| Compound | Symmetry | System | Theory | Remark | Result |
|---|---|---|---|---|---|
| Zn3Si2GeN6 | P31m | Ga substituting for Si, 1 in 6 | r2SCAN meta-GGA | doubtful: the moment doesn't fit the electron count, so bands are partly filled on this k-mesh | total magnetization of the cell 0.576 μB; largest local magnetic moment (spin contribution) 0.102 μB |
| Pb2FeTaO6 | Fm-3m | neutral Fe-on-Ta antisite, 40-atom cell | DFT (PBEsol) | not the ground state; doubtful: the moment doesn't fit the electron count, so bands are partly filled on this k-mesh | total magnetization of the cell 22.29 μB; largest local magnetic moment (spin contribution) 3.618 μB |
| trigonal FeAl2F9 | P-3m1, trigonal | Sn dopant on an Al site, 16.7% Sn doping | DFT (PBE) | - | total magnetization of the cell 14 μB; largest local magnetic moment (spin contribution) 4.018 μB |
| rhombohedral GaAlO3 | R3c, rhombohedral | neutral vacant Ga site, 40-atom host supercell | DFT-LDA | - | total magnetization of the cell 3 μB; largest local magnetic moment (spin contribution) 0.269 μB |
| orthorhombic GeSi15 | Amm2, orthorhombic | In dopant on a Si site (site 4 of 8), 1 in every 30 substituted | WC | doubtful | total magnetization of the cell 0.120 μB; largest local magnetic moment (spin contribution) 0.023 μB |
| inverse perovskite LiBaF3 | - | Co dopant on a Li site, 1 in every 8 substituted | DFT (PBEsol) | - | total magnetization of the cell 2 μB; largest local magnetic moment (spin contribution) 1.905 μB |
| MgCdGa4O8 | F-43m | neutral Ga vacancy, 28-atom cell | DFT (PBE) | doubtful | total magnetization of the cell 2.999 μB |
| MgY2Te4 | P-6m2 | neutral Y-on-Mg antisite, 28-atom cell | DFT (PBE) | doubtful | total magnetization of the cell 0.981 μB |
| PtS2 | P-3m1 | P substituting for S, under -0.8% of biaxial strain in the (0001) plane, 1 in 18 | r2SCAN meta-GGA | doubtful | total magnetization of the cell 0.460 μB; largest local magnetic moment (spin contribution) 0.080 μB |
| orthorhombic KMgP | Cmme, orthorhombic | Ca dopant on a K site, ε_biaxial = -4.5%, strain plane (110) in the ordered-cell basis, doping level 1/8 | DFT (PBEsol) | doubtful | total magnetization of the cell 0.259 μB; largest local magnetic moment (spin contribution) 0.025 μB |
| monoclinic GaAlN2 | Cm, monoclinic | neutral vacant N site (site 4 of 6), 24-atom host supercell | DFT (PBE) | doubtful | total magnetization of the cell 0.190 μB; largest local magnetic moment (spin contribution) 0.062 μB |
| SnTi2O6 | C2 | neutral H interstitial, 36-atom cell | DFT (PBEsol) | - | total magnetization of the cell 1 μB; largest local magnetic moment (spin contribution) 0.121 μB |
| Al4SeS3 | P3m1 | neutral Al vacancy (site 3 of 4), 32-atom cell | DFT-LDA | doubtful | total magnetization of the cell 0.071 μB; largest local magnetic moment (spin contribution) 0.006 μB |
| tetragonal Cu2CoSnS4 | I-42m, tetragonal | Sb dopant on a Co site, 1 in every 4 substituted | PBE+U | doubtful: the moment doesn't fit the electron count, so bands are partly filled on this k-mesh | total magnetization of the cell 2.631 μB; largest local magnetic moment (spin contribution) 2.580 μB |
| rhombohedral SrTiO3 | R3m, rhombohedral | vanadium dopant on a Ti site, 14.3% V doping | DFT (PBEsol) | doubtful | total magnetization of the cell 0.997 μB |
| monoclinic Ge3Si5 | Pm, monoclinic | neutral vacant Ge site (site 1 of 3), 32-atom host supercell | DFT (PBE) | doubtful | total magnetization of the cell 0.331 μB; largest local magnetic moment (spin contribution) 0.028 μB |
| monoclinic GeSiO4 | P21, monoclinic | neutral vacant Ge site, 24-atom host supercell | PBE+D3 | - | total magnetization of the cell 3.999 μB; largest local magnetic moment (spin contribution) 0.787 μB |
| triclinic NaMnO2 | P-1, triclinic | neutral vacant Na site, 24-atom host supercell | DFT (PBEsol) | - | total magnetization of the cell 1 μB; largest local magnetic moment (spin contribution) 3.503 μB |
| Mg2VBr6 | P-31m | Ni substituting for Mg, 1 in 6 | vdW-DF-C09 | doubtful: the moment doesn't fit the electron count, so bands are partly filled on this k-mesh | total magnetization of the cell 10.17 μB; largest local magnetic moment (spin contribution) 2.745 μB |
| wurtzite MgTe | P63mc | As substituting for Te, 1 in 18 | HSE03 | doubtful | total magnetization of the cell 1 μB |
| rhombohedral ZnGeN2 | R3m, rhombohedral | Au dopant on a Zn site, 1 in every 7 substituted | DFT (PBEsol) | - | total magnetization of the cell 0.978 μB; largest local magnetic moment (spin contribution) 0.229 μB |
| monoclinic GeSi2N4 | Pm, monoclinic | Bi dopant on a Ge site (site 2 of 2), 12.5% Bi doping | r2SCAN meta-GGA | - | total magnetization of the cell 1 μB; largest local magnetic moment (spin contribution) 0.179 μB |
| rhombohedral Al2AsSb | R3m, rhombohedral | neutral vacant Al site (next to 1 As and 3 Sb), 28-atom host supercell | HSE03 | doubtful | total magnetization of the cell 0.250 μB; largest local magnetic moment (spin contribution) 0.025 μB |
| Ba2ZrTiO6 | P4mm | N substituting for O (next to 1 Ti), 1 in 24 | DFT (PBEsol) | - | total magnetization of the cell 1 μB; largest local magnetic moment (spin contribution) 0.498 μB |